{"formula": "pristine Ru(0001)", "case": "reaction Hf(NMe2)4 → C8H23HfN4* + H* (by C-H scission; Hf(NMe2)4 = tetrakis(dimethylamido)hafnium), supercell area of 1.01 nm²", "xc": "rev-vdW-DF2//r2SCAN+rVV10", "remark": "not checked against measurements", "reaction energy (from the separated reactants to the adsorbed products) [eV]": -3.70}
{"formula": "the reaction Mo(CH2CHCH2)* + O* → Mo* + CH2CH(CH2)O* on Mo(111)", "xc": "optB88-vdW//rev-vdW-DF2", "remark": "this method puts whole depositions too far uphill", "reaction energy (each species adsorbed separately) [eV]": 1.48}
{"formula": "Ag(111) with 0.9 Br per nm² on its terrace", "case": "etch step *Ag + *Br → AgBr(g) (the Ag is an adatom, and takes Br from the terrace), 1.15 nm² cell", "xc": "rev-vdW-DF2//r2SCAN+rVV10", "remark": "not checked against measurements", "reaction energy (to the separated products) [eV]": 2.06, "reaction energy (to the adsorbed products, before desorption) [eV]": 0.01, "desorption energy of the gaseous product [eV]": 2.06}
{"formula": "PF3(ads) → PF2(ads) + F(ads) on Si-terminated Mo3Si(110)", "xc": "rev-vdW-DF2", "remark": "not checked against measurements", "reaction energy (each species adsorbed separately) [eV]": -0.15}